r2SCAN+rVV10 with HSE06 band edges gives the Te(10-10)/Sc<sub>2</sub>Se<sub>3</sub>(111) interface an E<sub>v</sub>(Te) - E<sub>v</sub>(Sc<sub>2</sub>Se<sub>3</sub>) of 0.84 eV and an E<sub>c</sub>(Te) - E<sub>c</sub>(Sc<sub>2</sub>Se<sub>3</sub>) of 0.00 eV.